Computed values

crystal & symmetry & system & theory & remark & energy relative to the P3m1 order with 20% unlike pairs [meV/atom] \\
\hline
CdMg2ZnS4 & P3m1 & P3m1 ordering, 10% unlike pairs & LDA & doubtful: it includes the strain energy of another functional's geometry & 0.908 \\
MgCdHg2Se4 & P3m1 & P3m1 order with 40% unlike pairs & r²SCAN & - & 2.579 \\
Hf2ZrSiC4 & P3m1 & P3m1 order with 30% unlike pairs & SevenNet-0 (machine-learned potential) & - & 3.933 \\
MgCd2HgTe4 & P3m1 & P3m1 ordering, 10% unlike pairs & SevenNet-0 (machine-learned potential) & - & -0.423 \\